Computed values

DFT-r2SCAN predicts that orthorhombic Pd₃Ag₄Au₄ (Immm, #71) has a resistivity times mean free path along worst axis of 14.7 ×10⁻¹⁶ Ω m².
DFT-r2SCAN gives tetragonal TaAgAu₄ (P4/mmm, #123) a resistivity times mean free path along worst axis of 18.3 ×10⁻¹⁶ Ω m².